Calculated properties

α-cristobalite SiO2(101) with 4.9 single silanols per nm², reaction O-SiMe3* + O3 → O-SiMe2(OOOMe)* (oxidant's insertion; following O-H* + SiMe3(NMe2) → O-SiMe3* + HNMe2; the grafted Si is bonded to one O of the surface), 1.63 nm² cell
functional: transition-state theory on rev-vdW-DF2//r2SCAN+rVV10
remark: not checked against measurements; one determinant describes ozone poorly
log10 of the number of barrier crossings per second per free site from the gas at 1 Torr, 100 °C: -9.8
log10 of the number of barrier crossings per second per free site from the gas at 1 Torr, 200 °C: -7.4
log10 of the number of barrier crossings per second per free site from the gas at 1 Torr, 300 °C: -5.9
log10 of the number of barrier crossings per second per free site from the gas at 1 Torr, 400 °C: -4.8
base-10 logarithm of the rate constant (s⁻¹) at 100 °C, with the adsorbed state as the initial state: -2.8
base-10 logarithm of the rate constant (s⁻¹) at 200 °C, with the adsorbed state as the initial state: 0.1

amorphous InGaZnO<sub>4</sub> with a low mass density of 5.24 g cm⁻³, In atom (bonded to 5 O; 3.05 Å from the defect) at interstitial H (charge -1; as a hydroxyl; nearest metals Zn at 2.3 Å, Zn at 2.6 Å, In at 2.9 Å, In at 3.0 Å and In at 3.3 Å)
functional: LAK on r2SCAN geometries
remark: such values missed their lab check, which had only other elements; a learned potential made the glass; metals trap two of the electrons, and in HSE06 such forms are almost never as stable as charge +1
¹¹⁵In quadrupolar coupling constant C_Q: -223 MHz

N adsorbed on clean Ru(0001), coverage 15.9 nm⁻², 0.76 nm² cell
functional: rev-vdW-DF2//r2SCAN+rVV10
remark: a rebuilt layer, which a real surface needn't reach; r2SCAN+rVV10 missed its lab check on level shifts
work function: 5.77 eV
Δφ vs. the unmodified surface: 0.54 eV

diamond cubic elemental silicon (Fd-3m), Zr interstitial, charge 0, spin 1, about C3v symmetry, nucleus: Zr with 10 Si at 2.48 to 2.83 Å, part of the defect and with the most spin
functional: r2SCAN on HSE06 geometries
remark: not checked against measurements; the ground state is unsure; not fully relaxed
quadrupolar coupling constant of ⁹¹Zr: 8.31 MHz

polar o-phase (Pca21) HfO<sub>2</sub> (001) film with 6 layers of metal ions and vacuum on both sides, polar axis c, with 1 H2O taken up on each face and 1 × (H⁺ taken off on the positive face and H⁺ added on the negative face) per 26 Å² cell
functional: r2SCAN+rVV10
remark: not checked against measurements
bulk-normalized polar displacement at the slab center (component along the bulk polarization): 109 %
magnitude of the lateral cation–anion polar displacement at the film's mid-thickness: 0.010 angstrom
polar displacement of cations relative to anions at the film center, toward the positive surface: 0.313 angstrom